Relaxed structures from a DFT study of interstitial H in amorphous In-Si oxide (In:Si = 5:1)

They can include metastable forms and reference structures, such as a clean host or a free molecule. Learned potentials proposed many of the starting structures, and made any amorphous part.

A periodic cell (HIn50O95Si10, charge -1), relaxed in HSE06:
156
Lattice="12.5959 0 0 0 12.5959 0 0 0 12.5959" pbc="T T T"
In 6.337 5.978 0.007
In 9.587 0.274 0.111
O 8.045 7.272 0.114
In 7.545 2.87 0.158
O 1.182 6.658 0.166
In 7.902 9.49 0.195
O 2.642 9.119 0.326
O 7.772 11.649 0.314
Si 0.179 1.603 0.469
O 11.155 1.737 0.469
O 4.582 7.048 0.616
O 9.963 9.187 0.646
O 9.275 3.941 0.833
O 2.929 4.171 0.896
O 0.043 9.992 0.92
In 4.596 9.305 1.032
In 10.011 7.025 1.149
O 6.275 4.198 1.285
O 4.798 11.514 1.306
O 11.897 4.664 1.527
In 1.133 8.256 1.66
O 7.906 1.519 1.825
In 1.293 4.992 1.84
O 2.237 11.82 1.822
O 0.851 1.731 1.943
In 4.542 3.282 1.977
O 3.907 1.374 2.083
O 9.787 11.87 2.091
Si 3.731 12.408 2.158
O 11.74 7.773 2.339
O 7.319 9.611 2.278
In 10.974 9.929 2.408
In 7.7 11.73 2.475
In 10.242 4.093 2.717
O 6.476 6.639 2.761
O 2.21 6.665 2.787
In 4.374 6.679 2.793
O 9.509 6.147 2.899
O 4.386 8.811 2.971
Si 7.657 2.09 3.323
Si 0.381 2.243 3.391
O 11.354 2.181 3.42
O 1.435 9.245 3.53
O 6.074 2.258 3.635
O 4.51 4.695 3.558
O 11.971 11.367 3.563
O 8.358 3.549 3.704
In 7.705 8.106 3.675
In 1.388 11.269 3.694
O 1.007 3.689 3.788
O 3.697 11.952 3.761
In 10.49 0.193 3.934
O 9.762 8.825 3.897
O 6.294 11.857 3.921
In 6.834 5.007 4.019
O 8.439 1.025 4.236
In 11.016 6.899 4.169
In 5.024 10.263 4.243
O 1.06 1.088 4.404
O 11.015 4.684 4.696
In 2.113 7.762 4.754
In 5.17 0.758 4.862
O 0.369 6.633 5.112
O 7.759 6.588 5.115
O 4.016 6.904 5.113
O 9.284 11.42 5.146
O 6.499 9.294 5.33
Si 2.006 0.906 5.732
O 3.44 1.633 5.711
In 4.106 4.878 5.71
O 3.454 9.584 5.653
O 10.649 1.157 5.776
O 6.024 4.246 5.827
In 0.41 4.571 5.776
O 2.037 11.829 5.798
In 10.055 3.266 5.9
In 10.022 9.692 5.853
O 10.671 7.586 6.181
O 12.058 10.04 6.249
In 8.487 0.335 6.362
O 6.377 1.007 6.526
O 4.587 11.689 6.512
O 2.389 4.259 6.608
Si 3.188 10.901 6.616
In 8.832 6.838 6.807
Si 6.952 9.582 6.869
O 11.889 3.199 6.994
In 4.174 7.951 6.999
O 8.36 8.809 7.002
O 1.298 1.419 7.069
O 8.601 2.412 7.056
O 9.446 4.914 7.135
In 12.555 7.538 7.113
O 2.099 7.592 7.055
In 6.592 2.959 7.363
O 7.302 11.076 7.409
In 11.732 0.984 7.473
O 0.179 5.613 7.845
Si 11.9 10.321 7.837
O 4.267 6.082 7.904
O 5.822 8.889 7.853
In 2.886 2.511 8.046
O 2.797 10.473 8.069
O 9.588 0.17 8.198
O 10.329 10.088 8.164
In 5.759 12.376 8.243
O 12.395 11.776 8.328
O 0.124 9.086 8.499
O 4.775 3.404 8.569
O 7.251 4.624 8.563
In 2.237 5.752 8.577
Si 8.85 4.846 8.659
O 4.032 0.803 9.026
In 12.142 3.762 8.983
O 9.043 6.438 9.011
O 6.905 1.568 9.092
O 1.735 3.745 9.284
O 11.505 1.728 9.435
In 9.054 1.75 9.435
In 8.996 11.025 9.419
O 9.699 3.811 9.536
In 5.446 5.389 9.532
In 1.942 9.297 9.512
O 1.639 0.843 9.837
O 5.819 11.19 9.937
O 1.477 7.209 10.026
In 5.833 9.062 10.124
O 3.766 8.584 10.215
In 12.444 0.005 10.341
Si 3.104 0.68 10.405
In 5.526 2.434 10.402
H 8.104 12.176 10.36
O 8.177 9.296 10.544
O 3.478 5.373 10.636
O 6.221 6.997 10.593
O 11.089 8.263 10.642
O 12.201 4.684 10.769
In 9.113 7.431 10.786
O 0.77 10.515 10.803
O 3.542 2.109 11.124
In 12.36 6.691 11.135
O 6.339 4.237 11.206
O 10.64 11.682 11.183
In 2.334 3.76 11.424
O 3.435 12.052 11.413
O 8.921 1.828 11.5
In 3.053 7.184 11.657
In 11.488 9.88 11.78
In 5.798 11.955 11.921
O 10.436 6.124 11.982
O 6.071 1.401 12.095
O 0.652 2.875 12.213
O 5.901 9.717 12.166
In 10.991 3.913 12.281
O 0.535 0.197 12.368
In 1.812 11.077 12.533

A periodic cell (HIn50O95Si10, charge -1), relaxed in r2SCAN:
156
Lattice="12.5959 0 0 0 12.5959 0 0 0 12.5959" pbc="T T T"
In 7.587 2.954 0.051
In 6.374 6.04 0.101
O 1.172 6.731 0.081
O 8.104 7.327 0.073
In 8.029 9.691 0.189
In 9.304 0.251 0.324
O 2.664 9.176 0.324
Si 0.048 1.491 0.476
O 4.526 7.053 0.594
O 9.34 4.044 0.685
O 2.759 4.145 0.734
O 9.999 9.13 0.735
O 11.112 1.197 0.791
O 0.001 10.071 0.847
O 7.519 11.736 0.781
In 10.149 7.021 1.015
In 4.64 9.289 1.026
O 6.289 4.134 1.334
O 4.661 11.491 1.31
O 11.841 4.809 1.45
In 1.16 8.312 1.584
O 8.195 1.718 1.71
In 4.439 3.267 1.739
In 1.246 5.076 1.803
O 2.132 11.902 1.845
O 0.843 1.902 1.853
O 3.888 1.382 2.159
O 9.801 11.689 2.201
Si 3.649 12.415 2.179
O 11.815 7.73 2.294
O 7.288 9.428 2.326
In 11.076 9.899 2.433
O 6.437 6.474 2.498
In 10.226 4.117 2.623
O 2.188 6.694 2.743
O 9.455 6.22 2.773
In 4.337 6.654 2.767
O 4.295 8.781 2.959
In 7.898 11.354 2.986
Si 7.787 2.037 3.226
Si 0.419 2.326 3.341
In 7.9 7.738 3.34
O 6.207 2.215 3.538
O 11.391 2.237 3.501
O 4.448 4.612 3.459
O 1.382 9.26 3.488
O 12.013 11.37 3.649
O 1.018 3.79 3.72
O 8.481 3.48 3.757
In 6.69 4.758 3.795
In 1.426 11.272 3.752
O 3.664 11.944 3.777
In 10.561 0.218 3.863
O 9.8 8.78 3.863
O 8.476 0.903 4.131
In 11.033 6.91 4.117
O 6.262 11.734 4.097
O 1.136 1.183 4.331
In 4.937 10.197 4.261
O 10.986 4.75 4.59
In 2.107 7.801 4.718
In 5.25 0.785 4.839
O 7.628 6.41 4.929
O 3.996 6.878 5.019
O 9.124 11.302 5.037
O 0.362 6.694 5.076
Si 2.108 1.005 5.635
O 3.543 1.728 5.622
O 6.06 9.082 5.583
O 6.024 4.122 5.744
In 0.417 4.646 5.701
In 4.136 4.866 5.69
O 3.331 9.673 5.685
O 10.581 0.996 5.816
In 10.017 3.262 5.774
O 2.038 11.941 5.806
In 9.931 9.611 5.853
O 10.587 7.515 6.148
O 12.028 9.892 6.205
In 8.528 0.243 6.4
O 6.468 1.013 6.521
O 2.382 4.332 6.577
In 8.708 6.739 6.621
O 4.558 11.79 6.596
Si 3.161 11 6.664
O 11.885 3.241 6.822
In 4.258 7.983 6.868
O 8.23 8.706 6.913
O 1.404 1.559 6.963
O 2.12 7.628 7.027
In 12.524 7.644 7.049
Si 6.821 9.496 6.952
O 8.71 2.365 7.108
O 9.444 4.875 7.089
In 11.948 1.102 7.309
In 6.664 2.975 7.372
O 7.242 11.001 7.383
O 0.138 5.682 7.774
O 4.337 6.106 7.803
Si 11.826 10.348 7.772
In 2.943 2.555 8.04
O 10.233 10.18 8.043
O 5.759 8.886 8.057
O 2.738 10.641 8.128
O 12.387 11.825 8.132
In 5.852 12.444 8.275
O 9.181 0.026 8.449
O 4.796 3.463 8.543
In 2.248 5.805 8.478
O 0.047 9.149 8.519
O 7.296 4.655 8.572
Si 8.895 4.914 8.636
In 12.089 3.897 8.869
O 9.083 6.506 8.909
O 4.19 0.883 9.126
O 6.932 1.693 9.141
O 11.49 1.821 9.226
O 1.67 3.74 9.152
In 9.129 1.839 9.414
In 5.423 5.41 9.527
In 1.925 9.366 9.483
In 8.67 10.908 9.451
O 1.749 0.844 9.625
O 9.804 3.949 9.571
O 1.515 7.302 9.921
O 6.368 11.385 10.036
In 12.573 0.082 10.195
In 5.83 9.049 10.199
O 3.761 8.724 10.291
O 7.984 9.147 10.3
Si 3.134 0.736 10.413
In 5.464 2.477 10.424
O 3.386 5.377 10.51
O 12.498 4.839 10.696
O 6.12 6.963 10.687
In 9.074 7.449 10.721
O 11.004 8.42 10.655
O 0.763 10.559 10.785
H 11.097 12.034 10.826
In 12.382 6.898 11.006
O 3.397 2.206 11.133
O 6.348 4.259 11.241
In 2.007 3.822 11.297
O 3.506 12.087 11.38
O 8.959 1.782 11.482
O 9.405 11.098 11.544
In 3.068 7.192 11.591
In 11.325 10.128 11.734
O 10.488 6.145 11.788
O 0.185 2.796 12.09
In 11.05 4.079 12.117
In 5.795 12.033 12.09
O 0.785 0.325 12.244
O 5.994 1.508 12.181
O 5.972 9.778 12.189
In 1.821 11.096 12.523

A periodic cell (HIn50O95Si10, charge -1), relaxed in HSE06:
156
Lattice="12.5959 0 0 0 12.5959 0 0 0 12.5959" pbc="T T T"
In 7.582 2.944 0.044
O 8.1 7.304 0.04
In 6.358 6.03 0.058
O 1.187 6.751 0.076
In 8.025 9.683 0.189
In 9.305 0.25 0.321
O 2.644 9.197 0.349
Si 0.053 1.502 0.467
O 4.532 7.057 0.598
O 11.113 1.205 0.734
O 9.371 3.999 0.686
O 2.755 4.141 0.749
O 9.989 9.136 0.736
O 12.581 10.077 0.85
O 7.531 11.721 0.771
In 10.142 7.053 1.029
In 4.613 9.3 1.004
O 6.254 4.146 1.252
O 4.665 11.492 1.292
O 11.862 4.808 1.49
In 1.151 8.316 1.587
O 8.159 1.707 1.703
In 4.441 3.276 1.749
In 1.262 5.071 1.82
O 0.828 1.888 1.858
O 2.144 11.899 1.85
O 3.894 1.384 2.099
O 9.8 11.706 2.218
Si 3.663 12.421 2.166
O 11.812 7.755 2.308
O 7.359 9.42 2.329
In 11.06 9.911 2.433
O 6.451 6.454 2.544
In 10.219 4.125 2.631
O 2.2 6.693 2.736
O 9.473 6.235 2.773
In 4.356 6.663 2.759
O 4.371 8.78 2.941
In 7.896 11.362 2.963
Si 7.774 2.043 3.219
Si 0.406 2.318 3.342
In 7.91 7.735 3.356
O 6.198 2.193 3.546
O 11.383 2.22 3.495
O 4.461 4.619 3.452
O 1.435 9.259 3.484
O 12.016 11.367 3.642
O 8.443 3.503 3.715
O 1.004 3.781 3.726
In 1.425 11.267 3.734
O 3.697 11.953 3.76
In 10.558 0.206 3.9
In 6.704 4.789 3.854
O 9.81 8.786 3.886
O 8.49 0.929 4.13
In 11.029 6.919 4.124
O 6.282 11.708 4.101
O 1.132 1.184 4.333
In 4.943 10.19 4.267
O 10.964 4.739 4.597
In 2.098 7.779 4.711
In 5.268 0.759 4.842
O 7.675 6.423 4.953
O 3.986 6.863 5.013
O 0.349 6.681 5.064
O 9.144 11.331 5.067
Si 2.13 0.998 5.614
O 3.557 1.717 5.578
O 6.042 9.072 5.606
In 0.417 4.648 5.701
In 4.103 4.846 5.652
O 3.353 9.673 5.68
O 10.599 1.017 5.837
In 10.037 3.269 5.807
O 5.993 4.136 5.754
O 2.052 11.933 5.777
In 9.922 9.624 5.866
O 10.601 7.524 6.157
O 12.002 9.904 6.215
In 8.533 0.267 6.407
O 6.471 1.002 6.523
O 2.375 4.324 6.562
In 8.737 6.752 6.649
O 4.549 11.797 6.614
Si 3.163 10.994 6.656
O 11.907 3.252 6.831
In 4.251 7.97 6.853
O 8.226 8.706 6.912
O 1.436 1.542 6.953
O 2.109 7.624 6.975
In 12.533 7.646 7.048
Si 6.807 9.479 6.972
O 8.693 2.38 7.081
O 9.451 4.888 7.107
In 11.982 1.108 7.308
In 6.648 2.97 7.361
O 7.218 10.98 7.405
O 0.147 5.688 7.773
O 4.293 6.118 7.825
Si 11.817 10.35 7.781
In 2.927 2.552 8.063
O 5.751 8.85 8.069
O 10.23 10.183 8.07
O 2.717 10.613 8.103
O 12.375 11.828 8.134
In 5.857 12.441 8.282
O 9.133 0.029 8.458
O 4.777 3.45 8.534
O 7.271 4.668 8.531
In 2.236 5.805 8.477
O 0.055 9.152 8.507
Si 8.869 4.902 8.639
In 12.088 3.897 8.874
O 9.058 6.487 8.944
O 4.192 0.872 9.131
O 6.921 1.702 9.117
O 11.499 1.824 9.209
O 1.665 3.749 9.16
In 9.108 1.831 9.423
In 5.402 5.395 9.512
In 1.921 9.381 9.5
In 8.66 10.906 9.465
O 1.752 0.847 9.624
O 9.761 3.92 9.56
O 1.524 7.309 9.907
O 6.368 11.382 10.043
In 12.577 0.085 10.192
In 5.824 9.037 10.208
O 3.744 8.763 10.339
O 7.985 9.134 10.308
Si 3.136 0.733 10.413
In 5.469 2.469 10.411
O 3.367 5.372 10.527
O 12.464 4.846 10.685
O 6.03 6.954 10.69
In 9.12 7.464 10.729
O 11.037 8.417 10.673
O 0.76 10.563 10.796
H 11.098 12.042 10.815
In 12.409 6.897 11.014
O 3.402 2.209 11.115
O 6.358 4.249 11.187
In 2.031 3.815 11.305
O 3.491 12.088 11.382
O 8.903 1.74 11.474
O 9.422 11.091 11.541
In 3.083 7.189 11.585
In 11.33 10.133 11.736
O 10.522 6.171 11.833
O 6 1.492 12.146
O 0.214 2.826 12.11
In 5.808 12.031 12.086
O 0.794 0.342 12.235
In 11.09 4.116 12.164
O 5.978 9.768 12.195
In 1.811 11.11 12.529

A periodic cell (HIn50O95Si10, charge -1), relaxed in r2SCAN:
156
Lattice="12.5959 0 0 0 12.5959 0 0 0 12.5959" pbc="T T T"
In 7.572 3.041 0.087
O 1.279 6.489 0.145
In 7.915 9.63 0.125
O 7.817 11.732 0.109
O 7.859 7.346 0.159
In 9.449 0.47 0.333
O 2.656 9.121 0.288
In 6.318 5.942 0.366
O 9.96 9.191 0.418
Si 0.199 1.657 0.471
O 11.173 1.808 0.614
O 4.541 7.051 0.618
O 9.225 4.313 0.714
O 0.061 10.035 0.804
O 2.96 4.077 0.925
In 9.96 6.998 0.883
In 4.606 9.299 1.063
O 4.699 11.512 1.266
O 11.819 4.736 1.41
O 6.307 4.102 1.461
In 1.112 8.221 1.506
O 8.248 1.784 1.723
In 1.262 4.971 1.768
O 2.142 11.92 1.795
O 0.874 1.81 1.949
In 4.523 3.19 2.029
O 11.733 7.69 2.113
In 11.022 9.961 2.124
O 9.813 11.852 2.14
Si 3.673 12.325 2.22
O 7.333 9.535 2.265
O 3.988 1.276 2.471
In 10.207 4.218 2.63
O 6.417 6.51 2.622
O 2.173 6.657 2.75
O 9.417 6.317 2.771
In 4.302 6.631 2.819
O 4.322 8.76 3.009
Si 7.815 2.098 3.245
In 8.023 11.29 3.188
Si 0.411 2.298 3.407
In 7.876 7.867 3.41
O 1.288 9.237 3.398
O 11.377 2.222 3.526
O 6.236 2.286 3.552
O 4.492 4.647 3.615
O 9.846 8.95 3.647
In 1.368 11.243 3.692
O 8.509 3.532 3.796
O 1.024 3.753 3.77
O 11.885 11.194 3.803
O 3.576 11.703 3.753
In 10.571 0.261 3.902
O 6.196 11.793 3.908
In 6.763 4.873 3.98
In 11.093 6.932 3.996
O 8.48 0.953 4.155
O 1.057 1.118 4.397
In 4.971 10.175 4.357
O 11.031 4.775 4.583
In 2.109 7.846 4.617
In 5.215 0.803 4.752
O 7.685 6.552 4.999
O 9.171 11.326 4.977
O 0.422 6.715 5.095
O 3.909 6.894 5.142
O 6.512 9.184 5.341
In 10.638 9.888 5.388
O 3.502 1.658 5.569
Si 2.078 0.938 5.675
In 0.397 4.639 5.744
O 3.284 9.558 5.681
In 10.031 3.262 5.789
O 6.035 4.167 5.838
In 4.12 4.869 5.8
O 1.989 11.875 5.795
O 10.614 0.928 5.881
O 10.617 7.676 5.935
In 8.535 0.223 6.425
O 6.405 0.994 6.482
O 12.392 9.784 6.522
O 4.527 11.659 6.473
Si 3.096 10.916 6.638
O 2.356 4.268 6.653
In 8.816 6.971 6.654
O 11.875 3.174 6.872
O 9.297 4.932 6.895
Si 6.802 9.501 6.896
O 1.409 1.482 7.029
In 12.494 7.646 7.042
In 4.068 7.928 7.038
O 8.687 2.324 7.074
O 7.234 11.033 7.285
In 11.957 1.001 7.411
In 6.647 2.928 7.39
O 2.045 7.691 7.415
O 10.141 10.202 7.399
O 7.978 8.611 7.527
O 0.077 5.639 7.742
O 4.278 6.02 7.833
O 5.486 9.161 7.83
In 2.867 2.572 8.132
O 2.689 10.593 8.116
Si 11.608 10.229 8.156
In 5.738 12.406 8.177
O 12.301 11.732 8.302
Si 8.884 4.893 8.478
O 9.122 12.542 8.481
O 4.788 3.428 8.596
O 7.293 4.603 8.609
In 2.17 5.769 8.558
O 9.157 6.463 8.826
O 12.365 8.858 8.777
In 12.028 3.855 8.919
In 8.726 10.538 8.937
O 4.034 0.822 8.982
O 6.909 1.631 9.15
O 11.45 1.701 9.334
O 1.638 3.796 9.315
O 9.795 3.854 9.305
In 1.838 9.172 9.336
In 9.111 1.785 9.401
In 5.445 5.402 9.517
O 10.701 10.328 9.747
O 1.631 0.879 9.768
O 6.071 11.326 9.918
O 1.477 7.123 10.066
O 3.721 8.576 10.145
In 5.712 9.197 10.079
O 6.303 7.109 10.316
In 12.452 12.55 10.311
Si 3.097 0.686 10.355
In 5.521 2.495 10.446
O 8.017 9.303 10.467
O 3.544 5.356 10.618
In 8.402 7.234 10.607
O 0.844 10.555 10.712
O 12.061 4.75 10.766
H 10.26 11.54 10.873
O 3.517 2.128 11.086
In 12.301 6.77 11.17
O 6.342 4.363 11.321
In 2.322 3.81 11.429
O 3.485 12.072 11.359
O 9.104 2.101 11.495
O 10.155 6.48 11.52
In 11.628 9.488 11.47
In 3.056 7.185 11.618
O 10.742 12.018 11.575
In 5.815 12.028 11.977
O 5.857 9.771 12.149
O 6.089 1.514 12.18
O 0.609 2.959 12.212
In 10.894 3.767 12.164
O 0.623 0.303 12.322
In 1.815 11.092 12.485

A periodic cell (HIn50O95Si10, charge -1), relaxed in HSE06:
156
Lattice="12.5959 0 0 0 12.5959 0 0 0 12.5959" pbc="T T T"
In 7.558 3.015 0.089
In 7.918 9.628 0.13
O 7.831 11.717 0.09
O 1.279 6.499 0.151
O 7.846 7.343 0.166
In 9.445 0.468 0.321
O 2.635 9.128 0.296
In 6.315 5.93 0.362
O 9.959 9.208 0.432
Si 0.203 1.682 0.459
O 11.177 1.83 0.569
O 4.544 7.043 0.614
O 9.224 4.252 0.734
O 0.05 10.043 0.808
O 2.951 4.087 0.946
In 9.979 7.055 0.877
In 4.575 9.299 1.036
O 4.697 11.499 1.251
O 6.27 4.086 1.418
O 11.822 4.735 1.439
In 1.103 8.233 1.504
O 8.208 1.752 1.719
In 1.261 4.984 1.765
O 2.147 11.904 1.797
O 0.856 1.816 1.947
In 4.51 3.202 2.051
O 11.745 7.698 2.126
In 11.022 9.986 2.129
O 9.814 11.866 2.152
Si 3.68 12.33 2.197
O 7.409 9.534 2.284
O 3.977 1.283 2.372
In 10.186 4.24 2.638
O 6.426 6.485 2.63
O 9.44 6.345 2.746
O 2.187 6.66 2.742
In 4.314 6.633 2.806
O 4.379 8.753 2.981
Si 7.797 2.092 3.24
In 8.046 11.292 3.211
Si 0.403 2.304 3.405
In 7.895 7.847 3.382
O 1.334 9.242 3.392
O 11.375 2.214 3.527
O 6.22 2.25 3.564
O 4.505 4.662 3.623
O 9.885 8.959 3.665
In 1.378 11.242 3.681
O 3.604 11.724 3.737
O 8.467 3.546 3.757
O 1.005 3.76 3.773
O 11.9 11.211 3.794
In 10.58 0.269 3.917
O 6.213 11.769 3.913
In 6.764 4.889 4.017
In 11.094 6.945 4
O 8.495 0.97 4.157
In 4.971 10.167 4.34
O 1.063 1.131 4.392
O 11.007 4.775 4.584
In 2.104 7.826 4.602
In 5.242 0.766 4.776
O 7.72 6.567 4.985
O 9.186 11.345 4.996
O 0.418 6.717 5.091
O 3.893 6.891 5.145
O 6.466 9.184 5.375
In 10.631 9.892 5.407
O 3.522 1.644 5.517
Si 2.1 0.939 5.651
In 0.399 4.647 5.745
O 3.296 9.56 5.666
In 10.047 3.273 5.815
In 4.109 4.873 5.804
O 2.003 11.876 5.772
O 10.633 0.935 5.896
O 6.018 4.176 5.851
O 10.624 7.667 5.942
In 8.548 0.239 6.436
O 6.417 0.973 6.498
O 12.372 9.791 6.528
O 4.522 11.663 6.496
O 2.355 4.267 6.644
Si 3.098 10.91 6.628
In 8.826 6.972 6.659
O 11.89 3.19 6.874
O 9.277 4.939 6.896
Si 6.78 9.485 6.922
O 1.442 1.481 7.012
O 8.676 2.333 7.041
In 12.5 7.658 7.044
In 4.056 7.926 7.026
O 7.221 11.007 7.328
In 11.991 1.01 7.403
In 6.641 2.919 7.383
O 2.042 7.685 7.403
O 10.139 10.181 7.421
O 7.967 8.591 7.517
O 0.076 5.647 7.733
O 4.255 6.027 7.848
O 5.473 9.121 7.859
O 2.667 10.562 8.089
In 2.852 2.574 8.163
Si 11.61 10.232 8.167
In 5.741 12.398 8.197
O 12.283 11.742 8.306
Si 8.86 4.88 8.476
In 2.156 5.774 8.546
O 9.092 12.541 8.485
O 4.775 3.421 8.594
O 7.272 4.591 8.597
O 9.128 6.443 8.842
O 12.384 8.87 8.773
In 12.021 3.858 8.924
In 8.737 10.53 8.944
O 4.035 0.816 8.987
O 6.904 1.636 9.132
O 11.463 1.709 9.308
O 1.637 3.818 9.322
O 9.776 3.83 9.277
In 9.104 1.772 9.414
In 1.843 9.174 9.356
In 5.436 5.401 9.518
O 1.637 0.894 9.759
O 10.709 10.326 9.762
O 6.031 11.313 9.937
O 1.486 7.111 10.059
In 5.704 9.186 10.098
O 3.707 8.595 10.197
O 6.302 7.102 10.312
In 12.459 12.565 10.306
Si 3.099 0.689 10.357
In 5.53 2.495 10.432
O 8.018 9.293 10.463
O 3.557 5.351 10.65
In 8.394 7.226 10.62
O 0.843 10.564 10.717
O 12.021 4.759 10.76
H 10.3 11.525 10.867
O 3.525 2.136 11.069
In 12.301 6.773 11.169
O 6.348 4.355 11.306
In 2.353 3.808 11.444
O 3.458 12.082 11.368
O 9.054 2.063 11.489
O 10.128 6.457 11.549
In 11.655 9.455 11.46
O 10.745 12.067 11.543
In 3.047 7.173 11.623
In 5.831 12.021 11.979
O 6.091 1.493 12.137
O 0.632 2.992 12.223
In 10.91 3.809 12.205
O 5.87 9.756 12.165
O 0.636 0.333 12.31
In 1.798 11.106 12.487

A periodic cell (In50O95Si10), relaxed in r2SCAN:
155
Lattice="12.5959 0 0 0 12.5959 0 0 0 12.5959" pbc="T T T"
In 7.588 3.052 0.056
O 1.26 6.504 0.129
In 7.856 9.657 0.191
In 9.508 0.384 0.307
In 6.386 5.96 0.316
O 2.65 9.108 0.341
Si 0.244 1.656 0.482
O 7.709 11.765 0.458
O 9.243 4.441 0.591
O 4.598 7.069 0.617
O 9.855 9.316 0.632
O 11.215 1.756 0.665
O 12.587 9.95 0.784
O 2.95 4.078 0.932
In 10.057 7.085 0.854
In 4.587 9.326 1.135
O 4.658 11.527 1.293
O 6.309 4.119 1.405
O 11.826 4.718 1.37
In 1.119 8.214 1.539
O 8.324 1.858 1.684
In 1.255 4.959 1.8
O 2.101 11.884 1.83
O 0.929 1.88 1.945
In 4.548 3.187 2.019
O 11.768 7.652 2.13
In 11.06 9.986 2.242
O 9.883 11.878 2.155
O 7.283 9.513 2.307
Si 3.625 12.328 2.25
O 3.952 1.283 2.489
In 10.184 4.288 2.583
O 6.465 6.524 2.579
O 9.435 6.356 2.71
O 2.201 6.651 2.724
In 4.342 6.637 2.807
In 7.972 11.408 3.005
O 4.315 8.763 3.074
Si 7.833 2.144 3.194
Si 0.432 2.306 3.418
In 7.91 7.881 3.425
O 1.257 9.226 3.424
O 11.405 2.227 3.535
O 6.241 2.293 3.483
O 4.514 4.659 3.595
O 8.502 3.588 3.74
O 9.896 8.901 3.696
O 1.038 3.767 3.792
In 1.381 11.226 3.764
O 3.571 11.7 3.782
In 10.573 0.282 3.906
O 11.901 11.205 3.861
O 6.198 11.805 3.92
In 6.765 4.898 3.975
In 11.089 6.941 4.021
O 8.48 0.996 4.108
O 1.086 1.122 4.397
In 4.999 10.19 4.43
O 11.016 4.789 4.56
In 2.13 7.832 4.61
In 5.214 0.835 4.725
O 9.112 11.332 4.891
O 7.722 6.548 4.986
O 0.441 6.697 5.098
O 3.915 6.874 5.149
In 10.59 9.924 5.417
O 6.47 9.138 5.458
O 3.507 1.652 5.607
Si 2.075 0.943 5.7
O 3.253 9.545 5.706
In 10.027 3.295 5.775
O 6.021 4.147 5.811
In 0.392 4.627 5.759
In 4.113 4.854 5.799
O 1.984 11.878 5.832
O 10.613 0.891 5.89
O 10.624 7.659 5.968
In 8.507 0.228 6.353
O 6.378 0.971 6.482
O 4.529 11.612 6.491
O 12.347 9.768 6.551
O 2.358 4.261 6.684
In 8.821 6.982 6.665
Si 3.082 10.902 6.67
O 11.859 3.159 6.856
O 9.333 4.981 6.938
O 1.381 1.483 7.046
O 8.637 2.348 6.952
In 12.512 7.625 7.036
In 4.076 7.923 7.04
Si 6.788 9.458 7.008
In 11.931 0.926 7.436
In 6.634 2.929 7.377
O 2.061 7.66 7.437
O 10.074 10.192 7.395
O 7.241 10.988 7.382
O 7.906 8.494 7.658
O 0.084 5.615 7.776
O 4.294 6.017 7.847
O 5.44 9.172 7.918
O 2.669 10.6 8.15
In 2.835 2.563 8.165
Si 11.551 10.14 8.181
In 5.715 12.396 8.183
O 9.149 0.007 8.4
O 12.212 11.667 8.379
O 7.263 4.67 8.548
Si 8.867 4.888 8.502
In 2.191 5.752 8.542
O 4.763 3.421 8.606
O 12.384 8.782 8.777
In 11.994 3.814 8.9
O 3.99 0.797 8.984
O 9.253 6.404 8.972
In 8.751 10.678 9.02
O 6.912 1.646 9.14
O 11.439 1.701 9.34
O 9.718 3.77 9.268
In 9.097 1.76 9.418
O 1.6 3.812 9.373
In 1.789 9.205 9.37
In 5.467 5.433 9.529
O 10.628 10.083 9.679
O 1.571 0.807 9.79
O 6.048 11.39 9.988
O 1.505 7.122 10.084
In 5.649 9.26 10.124
O 3.668 8.625 10.206
O 6.303 7.171 10.342
Si 3.047 0.632 10.356
In 5.497 2.483 10.429
In 12.338 12.532 10.371
In 8.426 7.437 10.491
O 3.554 5.361 10.639
O 7.983 9.453 10.554
O 11.701 4.749 10.725
O 0.716 10.458 10.789
O 3.497 2.073 11.092
In 12.456 6.573 11.1
O 6.358 4.361 11.278
O 3.443 12.023 11.367
O 9.149 2.075 11.52
In 2.372 3.776 11.457
O 10.736 7.572 11.503
In 3.102 7.196 11.647
In 11.273 9.851 11.615
O 10.682 11.918 11.567
In 5.771 12.055 12.05
O 6.095 1.532 12.169
O 0.58 2.956 12.16
In 10.866 3.571 12.179
O 5.826 9.777 12.201
O 0.662 0.298 12.348
In 1.77 11.055 12.496
O 8.042 7.257 12.591
